| Crystal | Symmetry | Method | Real part of the dielectric function at 633 nm | Imaginary part of the dielectric constant at a wavelength of 633 nm |
|---|---|---|---|---|
| Pt2Ta | Cmcm | r2SCAN | 22 | 15 |
| Fe2ThGe2 | I4/mmm | r2SCAN | 2.9 | 22 |
| YNi2P2 | I4/mmm | r2SCAN | 2.5 | 13 |
| Zn6PtCa12 | Im-3 | r2SCAN | -9.3 | 8.0 |
| Cu2CaSrSi2 | P-3m1 | r2SCAN | -7.4 | 9.6 |
| ordered Hf0.5Zr0.5Fe | P4/mmm | r2SCAN | 4.0 | 23 |
| Cr2CeSi2C | P4/mmm | r2SCAN | 4.1 | 17 |
| Sn3Li7 | P21/m | r2SCAN | 4.8 | 15 |
| AgCuLa2As2O2 | P-4m2 | r2SCAN | 7.8 | 1.7 |
| Ga4Ir4Ca3 | I-43m | r2SCAN | -2.1 | 8.0 |
| ZnRuMnV | F-43m | r2SCAN | 7.5 | 22 |
| Hf5Si4 | P63/mcm | r2SCAN | 5.4 | 22 |
| Mo3Nb2Ta | P4/mmm | r2SCAN | -3.4 | 18 |
| CuLuRbSe3 | Cmcm | r²SCAN+rVV10 | 3.7 | 1.4 |
| SnRh4La2As3 | P-4m2 | r2SCAN | -0.01 | 15 |
| ZnAuPdSc | F-43m | r2SCAN | -8.1 | 3.4 |
| Ga4Zr3 | Cmcm | r2SCAN | 4.8 | 20 |
| PrPdAl | P-62m | r2SCAN | -0.78 | 18 |
| hexagonal ReB2 | P63/mmc | r2SCAN | 16 | 6.2 |
| CuP2 | Pna21 | r2SCAN | 0.43 | 10 |
| PdSc6Ge2 | P-62m | r2SCAN | 2.8 | 11 |
| Sn4Cu4Ca3 | Immm | r2SCAN | 3.6 | 14 |
| MnNbTi4 | C2/m | r2SCAN | 3.0 | 27 |
| Pd8Zn2Si | Immm | r2SCAN | -9.6 | 21 |